Relaxed structures from a DFT study of Cd on Zn's site at the Te core of the 30° Shockley partial in ZnTe (F-43m)

They can include metastable forms and reference structures, such as a clean host or a free molecule. Learned potentials proposed many of the starting structures, and made any amorphous part.

The defect in the dipole's cell (CdTe288Zn287), relaxed in r2SCAN:
576
Lattice="23.1802 -21.2111 1.0321 21.8721 21.2111 -1.1864 0 0 17.2967" pbc="T T T"
Te 11.876 10.117 -0.559
Zn 29.391 11.072 -0.528
Te 29.391 13.691 -0.493
Te 16.933 6.589 -0.385
Zn 26.928 7.53 -0.41
Te 19.41 10.128 -0.38
Te 26.908 10.161 -0.431
Zn 14.384 10.989 -0.449
Zn 21.906 11.019 -0.376
Te 14.41 13.66 -0.442
Te 21.917 13.666 -0.353
Zn 16.924 14.533 -0.366
Zn 24.416 14.566 -0.384
Zn 24.519 3.981 -0.262
Te 24.455 6.621 -0.347
Zn 19.425 7.474 -0.348
Te 24.448 17.207 -0.31
Zn 19.498 18.091 -0.266
Te 22.054 3.08 -0.237
Zn 22.238 0.44 -0.066
Zn 29.673 0.508 -0.067
Te 27.245 -0.453 -0.05
Zn 14.725 0.344 -0.014
Te 24.943 -3.977 0.123
Zn 19.903 -3.095 0.106
Te 17.43 -3.981 0.165
Zn 27.433 -3.106 0.155
Te 15.011 -7.514 0.347
Te 30.055 -7.493 0.291
Te 32.579 -3.915 0.281
Zn 12.469 -3.081 0.34
Zn 32.563 -6.612 0.378
Zn 10.022 -6.645 0.589
Te 10.007 -4.046 0.645
Zn 35.118 -3.14 0.649
Te 40.158 -4.018 0.741
Zn 5.079 -3.09 0.812
Te 42.811 -0.461 0.9
Te 35.357 -0.45 0.941
Te 5.128 -0.443 0.961
Zn 2.694 0.463 1.046
Zn 40.355 0.453 0.954
Te 40.549 3.096 1.176
Zn 5.517 3.969 1.282
Zn 35.691 4.103 1.328
Te 35.679 6.711 1.401
Zn 33.169 0.736 1.541
Zn 8.1 7.476 1.502
Te 10.687 2.975 1.577
Te 33.181 3.293 1.597
Zn 30.655 7.59 1.609
Te 30.653 10.205 1.618
Zn 13.171 3.898 1.729
Te 13.152 6.573 1.679
Te 28.195 6.652 1.747
Te 15.647 10.119 1.724
Zn 25.654 11.045 1.739
Zn 28.155 14.586 1.684
Zn 28.228 4.023 1.824
Te 20.702 6.608 1.824
Zn 15.652 7.453 1.762
Zn 23.187 7.5 1.812
Te 23.165 10.144 1.784
Zn 18.149 10.999 1.778
Te 18.169 13.657 1.796
Te 25.659 13.682 1.766
Zn 20.674 14.546 1.814
Te 18.29 3.072 1.885
Te 25.786 3.088 1.909
Zn 20.769 3.96 1.908
Te 20.72 17.197 1.887
Zn 23.228 18.104 1.866
Zn 11.154 0.296 1.981
Te 23.511 -0.452 2.111
Te 30.971 -0.439 2.123
Zn 18.498 0.429 2.095
Zn 25.97 0.451 2.091
Te 16.049 -0.47 2.157
Te 26.148 -18.101 2.287
Zn 21.186 -17.21 2.309
Te 21.179 -3.978 2.276
Te 28.735 -3.97 2.343
Zn 16.168 -3.104 2.33
Zn 23.659 -3.098 2.268
Te 21.252 -14.565 2.388
Te 28.752 -14.578 2.411
Zn 23.762 -13.682 2.374
Te 23.778 -11.03 2.397
Zn 26.284 -10.159 2.42
Zn 18.787 -10.137 2.429
Te 18.755 -7.501 2.406
Te 26.272 -7.5 2.384
Zn 21.243 -6.621 2.362
Zn 28.775 -6.64 2.439
Zn 31.241 -3.119 2.392
Zn 16.311 -13.644 2.473
Te 31.298 -11.061 2.516
Te 16.293 -11.019 2.507
Zn 13.758 -6.643 2.523
Te 13.716 -4.027 2.472
Zn 33.807 -10.195 2.618
Te 33.82 -7.509 2.565
Zn 11.284 -10.146 2.676
Te 11.273 -7.533 2.723
Zn 36.339 -6.673 2.746
Te 36.389 -3.998 2.814
Zn 8.809 -3.102 2.841
Te 6.303 -3.997 2.944
Zn 38.926 -3.13 2.908
Te 8.854 -0.478 3.103
Te 39.086 -0.466 3.101
Zn 6.431 0.476 3.092
Zn 36.659 0.508 3.126
Zn 44.053 0.455 3.083
Te 1.452 -0.452 3.191
Te 6.774 3.105 3.45
Zn 39.354 4.017 3.352
Te 36.847 3.127 3.463
Zn 34.431 7.581 3.586
Zn 9.364 3.915 3.653
Te 9.351 6.588 3.679
Zn 31.886 4.134 3.778
Te 31.926 6.736 3.755
Zn 11.871 7.434 3.823
Te 11.879 10.119 3.768
Zn 29.392 11.076 3.794
Te 29.391 13.696 3.831
Te 14.509 3.049 3.943
Te 16.933 6.595 3.942
Zn 26.929 7.531 3.913
Te 19.41 10.13 3.944
Te 26.909 10.164 3.892
Zn 14.385 10.989 3.878
Zn 21.907 11.02 3.948
Te 14.411 13.659 3.883
Zn 24.418 14.568 3.938
Te 29.491 3.126 3.992
Zn 16.995 3.939 4.027
Te 24.456 6.622 3.976
Zn 19.426 7.477 3.979
Te 21.919 13.667 3.97
Zn 16.923 14.531 3.959
Te 24.455 17.21 4.009
Te 22.053 3.081 4.085
Zn 24.519 3.982 4.061
Zn 19.496 18.089 4.06
Te 12.354 -0.498 4.304
Te 19.781 -0.455 4.268
Te 27.245 -0.452 4.274
Zn 14.788 0.42 4.311
Zn 22.241 0.44 4.254
Zn 29.673 0.508 4.257
Te 24.942 -3.976 4.446
Zn 19.909 -3.097 4.43
Te 22.399 -18.109 4.464
Zn 24.923 -17.214 4.457
Te 24.996 -14.562 4.535
Te 22.505 -7.501 4.529
Zn 25 -6.629 4.535
Te 17.44 -3.989 4.491
Zn 27.432 -3.104 4.478
Te 17.522 -14.559 4.62
Zn 20.025 -13.671 4.558
Zn 27.518 -13.699 4.575
Te 20.028 -11.029 4.586
Te 27.538 -11.035 4.59
Zn 22.527 -10.149 4.558
Te 30.056 -7.501 4.619
Zn 17.497 -6.623 4.572
Te 32.579 -3.917 4.606
Zn 12.457 -3.107 4.627
Zn 30.054 -10.18 4.672
Zn 15.042 -10.145 4.682
Te 15.018 -7.523 4.673
Zn 32.562 -6.615 4.703
Te 12.543 -11.015 4.819
Zn 10.022 -6.645 4.904
Te 10.004 -4.035 4.974
Zn 35.117 -3.142 4.973
Te 40.157 -4.02 5.066
Zn 5.09 -3.091 5.127
Te 42.802 -0.463 5.232
Te 5.178 -0.445 5.245
Te 35.357 -0.45 5.265
Zn 2.733 0.459 5.349
Zn 40.348 0.454 5.283
Zn 10.047 0.297 5.414
Te 40.547 3.096 5.501
Zn 5.533 3.964 5.625
Zn 35.691 4.102 5.653
Te 35.679 6.71 5.727
Te 10.587 2.962 5.819
Zn 33.169 0.735 5.866
Te 33.182 3.292 5.921
Zn 8.116 7.442 5.851
Zn 30.655 7.592 5.932
Te 30.653 10.207 5.941
Te 13.127 6.518 6.004
Te 15.638 10.1 6.048
Zn 28.145 14.578 6.011
Zn 13.136 3.813 6.061
Zn 28.228 4.024 6.147
Te 20.704 6.607 6.148
Te 28.195 6.653 6.071
Zn 15.626 7.427 6.088
Zn 23.188 7.499 6.136
Te 23.163 10.141 6.108
Zn 18.141 10.99 6.103
Zn 25.651 11.04 6.063
Te 18.168 13.65 6.12
Te 25.652 13.675 6.089
Zn 20.673 14.544 6.138
Te 18.297 3.071 6.211
Te 25.786 3.089 6.233
Zn 20.773 3.96 6.233
Te 20.724 17.196 6.21
Zn 23.235 18.104 6.187
Te 23.513 -0.452 6.433
Te 30.971 -0.439 6.447
Zn 18.509 0.428 6.412
Zn 25.971 0.452 6.415
Te 16.062 -0.466 6.474
Te 26.16 -18.105 6.61
Zn 21.183 -17.209 6.635
Te 21.18 -3.978 6.602
Zn 16.16 -3.105 6.64
Zn 23.661 -3.098 6.592
Te 21.25 -14.564 6.712
Te 28.759 -14.584 6.742
Zn 23.758 -13.68 6.699
Te 23.775 -11.028 6.721
Zn 26.281 -10.158 6.743
Te 18.756 -7.502 6.733
Te 26.27 -7.499 6.708
Zn 21.244 -6.621 6.687
Te 28.734 -3.968 6.666
Zn 31.24 -3.119 6.716
Zn 16.312 -13.646 6.798
Te 31.302 -11.082 6.849
Te 16.294 -11.023 6.832
Zn 18.788 -10.138 6.755
Zn 13.758 -6.63 6.836
Zn 28.773 -6.636 6.76
Te 13.707 -4.016 6.787
Zn 33.804 -10.197 6.943
Te 33.819 -7.511 6.889
Zn 11.283 -10.14 6.998
Te 11.273 -7.526 7.043
Zn 36.338 -6.675 7.07
Te 36.388 -4 7.138
Zn 8.767 -3.069 7.146
Zn 38.924 -3.131 7.232
Te 6.284 -4.011 7.269
Te 39.082 -0.467 7.428
Zn 6.474 0.385 7.414
Zn 44.069 0.453 7.4
Te 1.474 -0.451 7.499
Te 8.868 -0.517 7.543
Zn 36.657 0.508 7.452
Zn 39.354 4.017 7.678
Te 6.763 3.05 7.788
Te 36.847 3.127 7.789
Zn 34.429 7.586 7.91
Zn 9.354 3.782 7.997
Te 9.361 6.506 8.02
Zn 31.886 4.135 8.102
Te 31.926 6.737 8.079
Zn 11.861 7.42 8.141
Te 11.875 10.107 8.088
Zn 29.391 11.073 8.118
Zn 26.929 7.53 8.237
Te 26.909 10.162 8.217
Zn 14.381 10.984 8.199
Te 14.409 13.656 8.205
Te 29.391 13.692 8.154
Te 14.496 3.008 8.271
Te 29.491 3.126 8.316
Zn 16.971 3.925 8.342
Te 16.929 6.585 8.263
Te 24.456 6.621 8.301
Zn 19.423 7.472 8.3
Te 19.409 10.126 8.268
Zn 21.905 11.018 8.272
Te 21.917 13.665 8.294
Zn 16.922 14.53 8.282
Zn 24.417 14.566 8.262
Te 24.453 17.207 8.335
Te 22.056 3.081 8.41
Zn 24.52 3.982 8.385
Zn 19.498 18.09 8.382
Te 12.344 -0.556 8.479
Te 19.785 -0.454 8.59
Te 27.245 -0.453 8.598
Zn 14.739 0.339 8.639
Zn 22.244 0.44 8.577
Zn 29.673 0.508 8.581
Te 22.403 -18.11 8.785
Zn 24.926 -17.217 8.776
Te 17.433 -3.985 8.81
Te 24.942 -3.976 8.771
Zn 19.905 -3.096 8.753
Zn 27.433 -3.105 8.803
Te 17.523 -14.56 8.947
Te 24.995 -14.564 8.856
Zn 20.025 -13.671 8.884
Zn 27.513 -13.695 8.896
Te 20.029 -11.029 8.912
Te 27.536 -11.032 8.912
Zn 22.527 -10.148 8.884
Te 22.505 -7.501 8.854
Te 30.054 -7.493 8.939
Zn 17.493 -6.619 8.896
Zn 25 -6.629 8.86
Te 32.579 -3.916 8.93
Zn 30.05 -10.168 8.985
Zn 15.041 -10.143 9.004
Te 15.014 -7.521 8.99
Zn 32.562 -6.613 9.026
Zn 12.478 -3.083 8.988
Te 12.541 -11.009 9.143
Zn 10.021 -6.64 9.228
Te 10.009 -4.04 9.274
Zn 35.117 -3.141 9.298
Te 40.158 -4.02 9.389
Zn 5.085 -3.092 9.456
Te 35.356 -0.45 9.59
Te 42.812 -0.462 9.551
Te 5.161 -0.445 9.577
Zn 40.355 0.453 9.604
Zn 2.721 0.458 9.676
Te 40.55 3.096 9.825
Zn 5.523 3.966 9.935
Zn 35.69 4.103 9.977
Te 35.678 6.711 10.05
Zn 8.104 7.469 10.133
Zn 33.167 0.736 10.191
Te 10.693 2.968 10.226
Te 33.181 3.293 10.245
Te 13.154 6.569 10.327
Zn 30.655 7.591 10.257
Te 30.652 10.207 10.265
Zn 28.149 14.576 10.332
Zn 13.178 3.893 10.377
Te 28.195 6.653 10.395
Zn 15.653 7.452 10.411
Te 15.648 10.118 10.372
Te 23.163 10.142 10.432
Zn 18.15 11 10.426
Zn 25.652 11.041 10.387
Te 18.17 13.657 10.444
Te 25.654 13.677 10.414
Te 18.294 3.073 10.53
Zn 28.228 4.024 10.472
Te 20.703 6.609 10.471
Zn 23.187 7.5 10.46
Zn 20.675 14.547 10.462
Te 20.723 17.198 10.534
Zn 23.232 18.105 10.511
Zn 11.163 0.288 10.601
Te 25.787 3.089 10.557
Zn 20.77 3.961 10.554
Zn 18.524 0.431 10.737
Zn 25.971 0.451 10.739
Te 16.082 -0.474 10.792
Te 23.512 -0.451 10.759
Te 30.97 -0.439 10.771
Te 26.154 -18.105 10.935
Te 21.178 -3.977 10.925
Zn 23.659 -3.097 10.916
Zn 21.187 -17.21 10.958
Te 21.252 -14.565 11.037
Zn 23.761 -13.682 11.023
Te 23.777 -11.03 11.046
Te 26.271 -7.5 11.033
Zn 21.242 -6.62 11.011
Te 28.734 -3.97 10.992
Zn 16.173 -3.109 10.977
Zn 31.24 -3.118 11.041
Te 28.755 -14.581 11.058
Zn 16.31 -13.643 11.122
Zn 26.283 -10.159 11.069
Zn 18.786 -10.137 11.078
Te 18.755 -7.501 11.056
Zn 28.775 -6.64 11.087
Te 13.725 -4.044 11.111
Te 31.299 -11.065 11.158
Te 16.292 -11.019 11.156
Te 33.821 -7.51 11.211
Zn 13.761 -6.656 11.166
Zn 33.807 -10.196 11.263
Zn 11.281 -10.138 11.325
Te 11.268 -7.523 11.37
Zn 36.34 -6.674 11.393
Te 36.389 -3.999 11.462
Zn 8.797 -3.132 11.468
Te 6.293 -4.01 11.592
Zn 38.926 -3.131 11.555
Te 8.839 -0.52 11.641
Te 39.086 -0.466 11.749
Zn 6.439 0.476 11.723
Zn 44.067 0.453 11.727
Te 1.471 -0.451 11.827
Zn 36.66 0.508 11.775
Zn 39.354 4.017 12.001
Te 6.788 3.103 12.101
Te 36.847 3.128 12.112
Zn 34.429 7.585 12.234
Zn 9.373 3.938 12.289
Te 9.352 6.607 12.32
Zn 31.886 4.135 12.427
Te 31.926 6.737 12.403
Te 11.881 10.126 12.414
Zn 29.393 11.077 12.443
Zn 11.877 7.443 12.467
Te 26.91 10.164 12.541
Zn 14.388 10.994 12.524
Te 14.412 13.663 12.53
Te 29.392 13.697 12.48
Te 14.52 3.052 12.594
Te 29.491 3.126 12.64
Te 16.938 6.599 12.59
Te 24.456 6.622 12.624
Zn 19.43 7.48 12.626
Zn 26.93 7.531 12.561
Te 19.412 10.132 12.592
Zn 21.908 11.022 12.596
Te 21.918 13.669 12.618
Zn 16.925 14.534 12.607
Zn 24.418 14.569 12.586
Te 22.054 3.081 12.733
Zn 17.003 3.943 12.673
Zn 24.519 3.982 12.709
Te 24.454 17.211 12.657
Zn 19.5 18.09 12.707
Te 12.432 -0.525 12.873
Te 19.785 -0.453 12.921
Te 27.244 -0.452 12.923
Zn 14.838 0.423 12.942
Zn 22.244 0.441 12.905
Zn 29.672 0.508 12.906
Te 22.404 -18.11 13.111
Zn 24.927 -17.217 13.104
Te 17.441 -3.989 13.141
Te 24.941 -3.975 13.095
Zn 19.91 -3.095 13.08
Zn 27.431 -3.104 13.127
Te 24.999 -14.564 13.182
Zn 20.024 -13.67 13.207
Zn 27.52 -13.699 13.222
Te 20.028 -11.028 13.235
Te 27.539 -11.035 13.237
Zn 22.527 -10.148 13.207
Te 22.504 -7.5 13.178
Zn 17.496 -6.622 13.221
Zn 24.999 -6.628 13.184
Te 17.522 -14.559 13.27
Zn 30.056 -10.182 13.315
Zn 15.042 -10.144 13.332
Te 15.016 -7.523 13.324
Te 30.057 -7.502 13.265
Zn 32.563 -6.615 13.35
Te 32.579 -3.917 13.253
Zn 12.467 -3.12 13.263
Te 12.541 -11.011 13.466
Zn 10.021 -6.628 13.556
Te 9.998 -4.015 13.626
Zn 35.118 -3.141 13.621
Te 40.16 -4.018 13.714
Zn 5.089 -3.093 13.775
Te 35.357 -0.45 13.913
Te 42.809 -0.462 13.875
Te 5.191 -0.445 13.886
Zn 40.353 0.453 13.928
Zn 2.743 0.457 13.994
Cd 10.046 0.298 14.148
Te 40.548 3.096 14.148
Zn 5.537 3.964 14.272
Zn 35.691 4.103 14.301
Te 35.679 6.711 14.374
Zn 33.169 0.736 14.514
Te 10.618 3.098 14.49
Zn 8.115 7.451 14.496
Te 33.182 3.293 14.569
Zn 30.655 7.593 14.581
Te 30.653 10.208 14.59
Zn 13.179 3.859 14.716
Te 13.144 6.553 14.653
Te 28.195 6.653 14.719
Zn 15.642 7.448 14.737
Te 15.646 10.115 14.697
Zn 25.649 11.035 14.711
Te 25.646 13.669 14.738
Zn 28.137 14.565 14.659
Zn 28.227 4.025 14.796
Te 20.704 6.608 14.796
Zn 23.188 7.498 14.785
Te 23.161 10.14 14.756
Zn 18.148 10.998 14.751
Te 18.171 13.656 14.769
Zn 20.676 14.548 14.787
Zn 23.236 18.107 14.837
Te 18.298 3.073 14.861
Te 25.786 3.089 14.882
Zn 20.775 3.961 14.881
Te 20.726 17.199 14.859
Te 16.065 -0.463 15.129
Te 23.511 -0.451 15.086
Te 30.971 -0.439 15.095
Zn 18.513 0.43 15.066
Zn 25.97 0.452 15.065
Zn 23.66 -3.097 15.242
Te 26.165 -18.106 15.258
Zn 21.185 -17.21 15.281
Zn 23.76 -13.68 15.345
Zn 21.243 -6.62 15.336
Te 21.179 -3.977 15.253
Te 28.734 -3.969 15.314
Zn 16.159 -3.103 15.29
Te 21.252 -14.565 15.36
Te 28.761 -14.583 15.389
Zn 16.311 -13.645 15.447
Te 23.777 -11.029 15.368
Zn 26.282 -10.157 15.391
Zn 18.787 -10.137 15.404
Te 18.755 -7.501 15.383
Te 26.271 -7.499 15.355
Zn 28.775 -6.638 15.407
Te 13.704 -4.012 15.437
Zn 31.241 -3.118 15.364
Te 31.302 -11.076 15.496
Te 16.293 -11.02 15.483
Te 33.82 -7.508 15.537
Zn 13.756 -6.627 15.487
Zn 33.805 -10.192 15.591
Zn 11.282 -10.135 15.646
Te 11.27 -7.52 15.693
Zn 36.339 -6.672 15.718
Te 36.389 -3.997 15.786
Zn 8.744 -3.096 15.819
Te 6.265 -4.027 15.921
Zn 38.926 -3.13 15.88
Zn 44.072 0.452 16.046
Te 39.085 -0.466 16.074
Te 1.479 -0.449 16.146
Zn 6.417 0.388 16.091
Zn 36.659 0.508 16.099
Zn 39.355 4.016 16.325
Te 8.76 -0.576 16.385
Te 6.764 3.052 16.436
Te 36.847 3.127 16.436
Zn 34.43 7.585 16.557
Zn 9.348 3.826 16.666
Te 9.356 6.537 16.679
Te 31.926 6.737 16.727
Zn 31.886 4.136 16.75
Zn 11.863 7.432 16.791
Te 14.501 3.016 16.924
Te 29.491 3.126 16.964
Zn 16.976 3.928 16.993
Te 12.323 -0.549 17.145
Te 19.776 -0.453 17.248
Te 22.403 -18.11 17.432
Zn 24.925 -17.216 17.421
Te 24.996 -14.563 17.503
Zn 20.026 -13.671 17.531
Zn 27.515 -13.694 17.543
Zn 22.528 -10.149 17.531
Te 22.506 -7.501 17.502
Zn 17.492 -6.616 17.545
Zn 25.001 -6.63 17.508
Te 17.524 -14.56 17.594
Te 20.03 -11.029 17.559
Te 27.538 -11.031 17.559
Zn 30.051 -10.168 17.636
Zn 15.04 -10.137 17.654
Te 12.541 -11.01 17.788
